Simulation summary

* barium iron tin oxide Ba3FeSn2O9 (space group P-3m1), at 10 GPa: LDA+U net magnetic moment μ 0.27 μB/atom
* ErZn5 intermetallic (space group P6/mmm): PBEsol+SOC net magnetic moment μ 0.39 μB/atom
* RhCu2 intermetallic (space group Cmcm), on the lattice of NiCu2: AM05 density of states within about 0.2 eV of the Fermi energy 0.966 states/eV per atom
* AgSe2Br6 (space group P-1), at 1 GPa: rev-vdW-DF2 atomic volume 28.8 Å^3/atom
* cobalt gold copper antimonide Co2Au2CuSb (space group P-6m2): SevenNet-l3i5 (machine-learned potential) atomic volume 15.4 Å^3/atom
* AuIn3P2Te2 (space group P-4m2): LDA Voigt–Reuss–Hill shear modulus 19.73 GPa, VRH Young's modulus 53.58 GPa, elastic stiffness coefficient c11 88.87 GPa, elastic stiffness coefficient c12 42.81 GPa, elastic stiffness coefficient c13 55.00 GPa, elastic stiffness coefficient c33 83.77 GPa
* CaPt2ZnSn intermetallic (space group P4/nmm): PBEsol lowest Γ-point phonon frequency excluding acoustic modes (imaginary reported as negative) 43.59 cm^-1
* ilmenite-type VCuO3 (space group R-3): r2SCANh computed band gap E_g 1.25 eV
* gallium orthovanadate (space group Cmcm), -1.5% uniaxial strain along [100]: PBEsol atomic volume 11.5 Å^3/atom
* Co4CuAl5 (space group P4/mmm): optB86b-vdW (remark: doubtful: it includes the strain energy of another functional's geometry) formation energy from the elements -0.54 eV atom⁻¹
* orthorhombic tridymite (silicon(IV) oxide) (space group C222_1), +2.4% biaxial strain in the (010) plane, other dimensions held: r²SCAN ΔE vs. the undeformed cell 1.076 meV per atom, average in-plane stress (σ_xx + σ_yy)/2 (tensile > 0) 0.864 GPa
* ordered IrGe0.5Si0.5 (space group P4/nmm): mBEEF density of states within about 0.2 eV of the Fermi energy 0.669 states/eV per atom
* francium potassium sodium antimonide FrKNaSb (space group P-3m1), on the lattice of FrRbNaSb: LAK computed smallest direct gap 0.540 eV
* NbZn2Co intermetallic (space group P4/mmm): HSE06 computed band gap E_g 0.00 eV
* Pb4Sn2SeTe5 (space group P3m1): PBEsol atomic volume 31.8 Å^3/atom
* Ni4Ru3Al intermetallic (space group Pmmm): MACE-MPA-0 (machine-learned potential) Voigt–Reuss–Hill shear modulus 93.75 GPa, VRH Young's modulus 244.0 GPa, Poisson's ratio ν_H in the Hill approximation 0.301, v_L (polycrystal) 5.903 km/s, transverse wave speed c_T in a polycrystalline solid 3.148 km/s, θ_D from elastic constants 452.4 K
* lead cadmium selenide Pb3CdSe4 (space group R-3m): GFN1-xTB (tight binding) atomic volume 25.7 Å^3/atom
* Pb3STe2 (space group Immm), +3% biaxial strain in the (010) plane: GLLB-SC (remark: doubtful) m_e* 0.19 m_0
* Hf2Pt2Co2ZnGa (space group P-4m2): PBEsol atomic volume 14.7 Å^3/atom
* Pt2WMoNbSi6 (space group P1): r²SCAN (remark: doubtful: the average over energy may be far from the value at the Fermi level itself, and can even change the other way) density of states within about 0.4 eV of the Fermi energy 0.433 states/eV per atom
* cubic perovskite strontium metasilicate, -1% biaxial strain in the (001) plane: HSE06 m_e* 0.34 m_0
* cesium sodium palladium silicide CsNaPdSi2 (space group P-6m2): PBEsol computed band gap E_g 0.33 eV
* TaCoNi2 (space group Amm2): r²SCAN a-axis lattice constant 4.149 Å, unit-cell parameter b 5.185 Å, unit-cell parameter c 8.816 Å, ρ_calc 12.51 g cm⁻³, avg. NN distance r_NN 2.481 Å, smallest separation between any nickel atom and another atom 2.460 Å
* SnPb4Se2Te3 (space group I4mm): r²SCAN harmonic mean of the directional hole effective masses 0.160 m_0